DFT results

compound, symmetry, method, modulus of rigidity [GPa], Young's modulus (Y) [GPa]
Cu2NiTeO6, "I2_12_12_1, no. 24", r2SCAN+U, 66, 174